Computed values

HSE06 hybrid DFT run on wurtzite gallium nitride (space group P63mc), pair made of fluorine substituting for nitrogen and calcium substituting for gallium (F_N–Ca_Ga) finished: (+/−) thermodynamic transition level above the valence band edge = 3.12 eV, (+/−) thermodynamic transition level below the conduction band edge = 0.08 eV
HSE06 hybrid DFT run on C4H4BrCsN2O3 (space group P21/c), (100)-oriented surface, terminated by H over H and O, from the bulk band edges finished: ionization energy = 6.33 eV
r2SCAN+rVV10 run on beta-tellurium dioxide (space group Pbca), (010)-oriented surface, terminated by O over Te, O and O finished: displacement of surface oxygen atoms away from the middle of the slab = -0.10 Å
HSE06 hybrid DFT run on GaP2O6F (space group C2/c), (021)-oriented surface, terminated by O over PO2F, from the bulk band edges finished: ionization energy = 10.71 eV
r2SCAN meta-GGA run on MgNb2O4 (space group Pbcm), (011)-oriented surface, terminated by a half layer of Nb over 2 O, from the bulk band edges finished: conduction band minimum below the vacuum level = 1.96 eV
r2SCAN+rVV10 run on CaSn4Te5 (space group I4/mmm), (001)-oriented surface, terminated by SnTe over SnTe and CaTe finished: mean in-plane tensile surface stress = -0.1 N/m
r2SCAN with HSE06 band edges run on CaCuSb (space group P63/mmc), tellurium substituting for antimony (Te_Sb), at the defect's most favorable μ limit finished: defect formation enthalpy with the Fermi energy at midgap = 1.66 eV
r2SCAN+rVV10 run on In3Se4 (space group R-3m) finished: exfoliation energy (E_exf) = 17.5 meV/Å², exfoliation energy E_exf = 35 meV atom⁻¹, exfoliation energy for a more favorable stacking order = 17.8 meV/Å², single-layer electronic density of states at the Fermi energy = 0.14 per eV per atom, monolayer WF = 5.16 eV
r2SCAN meta-GGA run on Zr2V2C3 (space group C2/m), (001)-oriented surface, terminated by V over C finished: surface energy σ = 2.38 J m⁻²
r2SCAN meta-GGA run on CrNiSi (space group Pnma), isolated Sb solute atom (remark: it replaces Si) finished: solution energy at the solubility limit = 0.99 eV, ΔV on adding the solute = 12.2 Å³ per solute atom
r2SCAN meta-GGA run on SrCaO2 (space group I41/amd), (001)-oriented surface, terminated by O over SrCa finished: surface energy σ = 0.69 J m⁻²
r2SCAN meta-GGA run on HfO2 (space group Pca21), Sr on Hf's site next to Ta on Hf's site (remark: the host may rearrange around Sr_Hf–Ta_Hf(+1)) finished: metastable (+/0) thermodynamic transition level above the valence band edge = 0.20 eV
r2SCAN+rVV10 with HSE06 band edges run on zinc-blende CdSe (space group F-43m), Se on Cd's site finished: (2+/+) thermodynamic transition level above the valence band edge = 0.12 eV, (2+/+) thermodynamic transition level below the conduction band edge = 1.40 eV, (+/0) thermodynamic transition level above the valence band edge = 0.53 eV, donor ionization energy (+/0) = 1.00 eV, acceptor ionization energy (0/−) = 1.41 eV, (0/−) thermodynamic transition level below the conduction band edge = 0.12 eV
r2SCAN meta-GGA run on A15 Zr3Au, (100)-oriented surface, terminated by a half layer of Zr over Zr2Au finished: mean specific surface energy = 1.89 J m⁻², mean tensile surface stress averaged over in-plane directions = 1.8 N/m
HSE06 hybrid DFT run on Sr3CoIrO6 (space group R-3c), (10-11) surface, ending in O over SrCo, from the bulk band edges finished: ionization energy = 4.12 eV
r2SCAN meta-GGA run on Cu5Sc5O13 (space group P1), neutral Cu vacancy, site 1a at 0.75 0.02 0.44, Cu-rich finished: formation energy = 1.65 eV
r2SCAN+rVV10 with HSE06 band edges run on ZrSnS3 (space group Pnma), S vacancy, site 4c at 0.27 0.25 0.22, in the growth that favours it most (remark: further charges may be stable) finished: defect formation enthalpy with the Fermi energy at midgap = 1.40 eV
r2SCAN with HSE06 band edges run on tungsten trioxide (space group P21/c), arsenic substituting for oxygen (As_O), Wyck. 4e, frac. coords 0.25 0.18 0.49, defect's lowest-energy growth limit (remark: further charges may be stable) finished: formation energy in the +3 charge state with the Fermi level at the valence band maximum = -5.48 eV
HSE06 hybrid DFT run on InIrSe3 (space group R-3), (0001) surface, ending in half a plane of In over 3 Se, from the bulk band edges finished: conduction band minimum below the vacuum level = 4.40 eV
r2SCAN+U run on Sr2Mn2SnO8 (space group C2/m), (100)-oriented surface, terminated by Sr over 4 O finished: magnetization integrated within the sphere around each topmost Mn atom = 2.65 μB
r2SCAN meta-GGA run on Cu2Cr3HfS8 (space group Pmna), neutral chromium-site vacancy (V_Cr), at (0.25, 0.75, 0.25), Wyckoff 4g, in the Cr-rich regime finished: formation energy without structural relaxation = 5.25 eV, variation of the total magnetic moment = -5.8 μB
r2SCAN meta-GGA run on Hf2Al3 (space group Fdd2), (010)-oriented surface, terminated by Al over Hf and, on the other side, terminated by Hf over Al finished: mean specific surface energy = 2.20 J m⁻², mean tensile surface stress averaged over in-plane directions = 1.4 N/m
r2SCAN meta-GGA run on Fe2Co3Ni2 (space group C2/m), (001)-oriented surface, terminated by a half layer of Co over Fe finished: mean in-plane tensile surface stress = 1.2 N/m
r2SCAN+rVV10 run on Ge3Te4 (space group R-3m) finished: Ge–Te nearest-neighbor distance = 2.78 Å
r2SCAN with HSE06 band edges run on Rh2O3(II)-type indium oxide, sulfur substituting for oxygen (S_O), Wyckoff position 8d at (0.15, 0.39, 0.4) (remark: further charges may be stable) finished: (4+/0) thermodynamic transition level above the valence band edge = 1.36 eV, (4+/0) thermodynamic transition level below the conduction band edge = 1.12 eV
r2SCAN with HSE06 band edges run on La2ScAlO6 (space group P21/c), Al on Sc's site finished: number of unpaired electrons in the +2 charge state = 0.00, number of unpaired electrons in the +1 charge state = 1, number of unpaired electrons in the 0 charge state = 0.00
r2SCAN+rVV10 run on Cd2SnSiAs4 (space group I-4), (001)-oriented surface, terminated by a half layer of As over CdSn, from the bulk band edges finished: ionization energy = 5.16 eV
r2SCAN meta-GGA run on La2BiCuS5 (space group Pnma), (100)-oriented surface, terminated by S over Bi, from the bulk band edges finished: conduction band minimum below the vacuum level = 3.87 eV
r2SCAN+rVV10 run on InSb2S4F (space group C2/m), (20-1) surface, ending in 2 S over Sb, from the bulk band edges finished: conduction band minimum below the vacuum level = 4.36 eV
r2SCAN meta-GGA run on ScTiCu4 (space group P4/mmm), (100)-oriented surface, terminated by a half layer of ScCu2 over TiCu2 finished: WF = 3.79 eV
r2SCAN+rVV10 run on TlTbSe2 (space group R-3m), (10-14) surface, ending in Se over TlTb (remark: 4f levels left out) finished: mean in-plane tensile surface stress = 0.4 N/m
r2SCAN meta-GGA run on Sr9Sn3O2 (space group P-3m1), (0001)-oriented surface, terminated by Sr3Sn over O, Sr3Sn and O finished: mean in-plane tensile surface stress = 0.6 N/m